{"formula": "S4SnSr3", "sg": "Pmmm", "xc": "r2SCAN + SOC", "valence-band spin splitting [meV]": 0.00, "valence-band spin-splitting strength αv [eV Å]": 0.00, "spin splitting ΔCB [meV]": 0.00, "conduction-band spin-splitting coefficient α [eV Å]": 0.00}
{"formula": "LaSbO4", "sg": "P21/c", "xc": "r2SCAN + SOC", "valence-band spin splitting [meV]": 0.00, "valence-band spin-splitting strength αv [eV Å]": 0.00, "spin splitting ΔCB [meV]": 0.00, "conduction-band spin-splitting coefficient α [eV Å]": 0.00}
{"formula": "BaYAuS3", "sg": "Cmcm", "xc": "r2SCAN + SOC", "valence-band spin splitting [meV]": 0.00, "valence-band spin-splitting strength αv [eV Å]": 0.00, "spin splitting ΔCB [meV]": 0.00, "conduction-band spin-splitting coefficient α [eV Å]": 0.00}
{"formula": "(H3O)2GeF6·2H2O", "sg": "P21/c", "xc": "r2SCAN + SOC", "valence-band spin splitting [meV]": 0.00, "valence-band spin-splitting strength αv [eV Å]": 0.00, "spin splitting ΔCB [meV]": 0.00, "conduction-band spin-splitting coefficient α [eV Å]": 0.00}